r²SCAN run on cubic calcium metasilicate perovskite finished: m*_DOS (electrons) = 0.39 mₑ, effective conduction band density of states (300 K) = 6.1e+18 per cm³, CB1–CB2 separation = 0.76 eV, hole effective mass = 1.5 mₑ, hole DOS effective mass = 3.9 mₑ, effective DOS Nv (T = 300 K) = 2e+20 per cm³
r²SCAN+U run on Ti₃MgCe₄O₁₂ (space group P-1) finished: m*_DOS (electrons) = 3.5 mₑ, effective conduction band density of states (300 K) = 1.6e+20 per cm³, spacing of the two lowest conduction bands in the spin channel of the CBM = 0.05 eV, absolute energy difference between the majority- and minority-spin conduction band edges = 0.16 eV, hole effective mass = 7.4 mₑ, hole DOS effective mass = 5.7 mₑ
r²SCAN run on V₃Ca₅O₁₃ (space group P6₃/m) finished: m*_DOS (electrons) = 9.4 mₑ, effective conduction band density of states (300 K) = 7.2e+20 per cm³, spacing of the two lowest conduction bands in the spin channel of the CBM = 2.29 eV, hole effective mass = 10 mₑ, hole DOS effective mass = 13 mₑ, effective DOS Nv (T = 300 K) = 1.2e+21 per cm³
r²SCAN+rVV10 run on C2H6Zn (space group P21/c) finished: m*_DOS (electrons) = 1.1 mₑ, effective conduction band density of states (300 K) = 2.7e+19 per cm³, CB1–CB2 separation = 0.16 eV, hole effective mass = 2.1 mₑ, hole DOS effective mass = 8.4 mₑ, effective DOS Nv (T = 300 K) = 6.1e+20 per cm³
r²SCAN+rVV10 run on C8H5BrO4 (space group P-1) finished: m*_DOS (electrons) = 6.8 mₑ, effective conduction band density of states (300 K) = 4.4e+20 per cm³, CB1–CB2 separation = 0.06 eV, hole effective mass = 6.0 mₑ, hole DOS effective mass = 8.3 mₑ, effective DOS Nv (T = 300 K) = 6e+20 per cm³
r²SCAN run on YbNa₃Si₂O₇ (space group P6₃/m) finished: m*_DOS (electrons) = 17 mₑ, effective conduction band density of states (300 K) = 1.7e+21 per cm³, spacing of the two lowest conduction bands in the spin channel of the CBM = 0.00 eV, hole DOS effective mass = 26 mₑ, effective DOS Nv (T = 300 K) = 3.3e+21 per cm³, energy separation to the next valence band of the same spin = 0.00 eV
r²SCAN run on ScLaO₂Se (space group Cmcm) finished: m*_DOS (electrons) = 2.7 mₑ, effective conduction band density of states (300 K) = 1.1e+20 per cm³, CB1–CB2 separation = 0.02 eV, hole effective mass = 0.75 mₑ, hole DOS effective mass = 3.9 mₑ, effective DOS Nv (T = 300 K) = 1.9e+20 per cm³
r²SCAN+rVV10 run on Fr2LiDyI6 (space group Fm-3m) finished: m*_DOS (electrons) = 3.5 mₑ, effective conduction band density of states (300 K) = 1.6e+20 per cm³, CB1–CB2 separation = 0.00 eV, hole effective mass = 1.2 mₑ, hole DOS effective mass = 4.9 mₑ, effective DOS Nv (T = 300 K) = 2.7e+20 per cm³
r²SCAN+rVV10 run on PuScLi₂Te₄ (space group P2/m) finished: m*_DOS (electrons) = 9.5 mₑ, effective conduction band density of states (300 K) = 7.3e+20 per cm³, spacing of the two lowest conduction bands in the spin channel of the CBM = 0.00 eV, hole effective mass = 0.48 mₑ, hole DOS effective mass = 0.58 mₑ, effective DOS Nv (T = 300 K) = 1.1e+19 per cm³
r²SCAN run on K2Tl3NpO6 (space group C2/m) finished: m*_DOS (electrons) = 38 mₑ, effective conduction band density of states (300 K) = 5.9e+21 per cm³, CB1–CB2 separation = 0.65 eV, hole effective mass = 1.1 mₑ, hole DOS effective mass = 1.1 mₑ, effective DOS Nv (T = 300 K) = 3e+19 per cm³
r²SCAN+rVV10 run on C₈H₁₅N₅O₈ (space group P-1) finished: m*_DOS (electrons) = 5.8 mₑ, effective conduction band density of states (300 K) = 3.5e+20 per cm³, CB1–CB2 separation = 0.07 eV, hole effective mass = 34 mₑ, hole DOS effective mass = 14 mₑ, effective DOS Nv (T = 300 K) = 1.3e+21 per cm³
r²SCAN run on Cd2RhF8 (space group C2/m) finished: m*_DOS (electrons) = 7.3 mₑ, effective conduction band density of states (300 K) = 5e+20 per cm³, spacing of the two lowest conduction bands in the spin channel of the CBM = 2.03 eV, absolute energy difference between the majority- and minority-spin conduction band edges = 1.74 eV, hole effective mass = 30 mₑ, hole DOS effective mass = 16 mₑ
r²SCAN+rVV10 run on SnZnBa₂S₅ (space group Cmc2₁) finished: m*_DOS (electrons) = 0.34 mₑ, effective conduction band density of states (300 K) = 4.9e+18 per cm³, CB1–CB2 separation = 0.44 eV, hole effective mass = 1.1 mₑ, hole DOS effective mass = 1.2 mₑ, effective DOS Nv (T = 300 K) = 3.2e+19 per cm³
r²SCAN run on Ra2YO3Cl (space group P4/nmm) finished: m*_DOS (electrons) = 0.62 mₑ, effective conduction band density of states (300 K) = 1.2e+19 per cm³, CB1–CB2 separation = 0.00 eV, hole effective mass = 3.2 mₑ, hole DOS effective mass = 7.0 mₑ, effective DOS Nv (T = 300 K) = 4.6e+20 per cm³
r²SCAN run on UY₆O₁₂ (space group R-3) finished: m*_DOS (electrons) = 21 mₑ, effective conduction band density of states (300 K) = 2.5e+21 per cm³, CB1–CB2 separation = 0.72 eV, hole effective mass = 4.3 mₑ, hole DOS effective mass = 12 mₑ, effective DOS Nv (T = 300 K) = 1.1e+21 per cm³
r²SCAN+rVV10 run on C₈H₁₃I₂NO (space group P2₁) finished: m*_DOS (electrons) = 5.6 mₑ, effective conduction band density of states (300 K) = 3.4e+20 per cm³, CB1–CB2 separation = 0.13 eV, hole effective mass = 17 mₑ, hole DOS effective mass = 20 mₑ, effective DOS Nv (T = 300 K) = 2.2e+21 per cm³
r²SCAN+U run on BaSrCrO4 (space group P21/m) finished: m*_DOS (electrons) = 1.9 mₑ, effective conduction band density of states (300 K) = 6.4e+19 per cm³, spacing of the two lowest conduction bands in the spin channel of the CBM = 0.13 eV, hole effective mass = 41 mₑ, hole DOS effective mass = 19 mₑ, effective DOS Nv (T = 300 K) = 2.1e+21 per cm³
r²SCAN+rVV10 run on Ba₂P₂Se₆ (barium hexaselenohypodiphosphate) (space group P2₁/c) finished: m*_DOS (electrons) = 2.6 mₑ, effective conduction band density of states (300 K) = 1.1e+20 per cm³, CB1–CB2 separation = 0.00 eV, hole effective mass = 1.6 mₑ, hole DOS effective mass = 3.3 mₑ, effective DOS Nv (T = 300 K) = 1.5e+20 per cm³
r²SCAN run on LiCm₂HO₃ (space group Immm) finished: m*_DOS (electrons) = 0.98 mₑ, effective conduction band density of states (300 K) = 2.4e+19 per cm³, spacing of the two lowest conduction bands in the spin channel of the CBM = 0.81 eV, hole effective mass = 1.6 mₑ, hole DOS effective mass = 3.6 mₑ, effective DOS Nv (T = 300 K) = 1.7e+20 per cm³
r²SCAN run on La₂Te₄SO₁₄ (space group P-1) finished: m*_DOS (electrons) = 2.0 mₑ, effective conduction band density of states (300 K) = 7.2e+19 per cm³, CB1–CB2 separation = 0.14 eV, hole effective mass = 4.0 mₑ, hole DOS effective mass = 6.4 mₑ, effective DOS Nv (T = 300 K) = 4.1e+20 per cm³
r²SCAN run on Ti3O5(SeO3) (space group P1) finished: m*_DOS (electrons) = 2.3 mₑ, effective conduction band density of states (300 K) = 8.5e+19 per cm³, CB1–CB2 separation = 0.34 eV, hole effective mass = 3.4 mₑ, hole DOS effective mass = 5.1 mₑ, effective DOS Nv (T = 300 K) = 2.9e+20 per cm³
r²SCAN run on PbRb₂GeO₄ (space group Pmmn) finished: m*_DOS (electrons) = 3.8 mₑ, effective conduction band density of states (300 K) = 1.9e+20 per cm³, CB1–CB2 separation = 0.00 eV, hole effective mass = 1.1 mₑ, hole DOS effective mass = 5.6 mₑ, effective DOS Nv (T = 300 K) = 3.4e+20 per cm³
r²SCAN+rVV10 run on Gd2H2I3Br (space group P3m1) finished: m*_DOS (electrons) = 26 mₑ, effective conduction band density of states (300 K) = 3.4e+21 per cm³, spacing of the two lowest conduction bands in the spin channel of the CBM = 0.01 eV, hole effective mass = 1.5 mₑ, hole DOS effective mass = 2.8 mₑ, effective DOS Nv (T = 300 K) = 1.2e+20 per cm³
r²SCAN+U+rVV10 run on MnTl₂LiCl₅ (space group Cmc2₁) finished: m*_DOS (electrons) = 1.6 mₑ, effective conduction band density of states (300 K) = 5.1e+19 per cm³, spacing of the two lowest conduction bands in the spin channel of the CBM = 0.34 eV, hole effective mass = 1.5 mₑ, hole DOS effective mass = 1.7 mₑ, effective DOS Nv (T = 300 K) = 5.7e+19 per cm³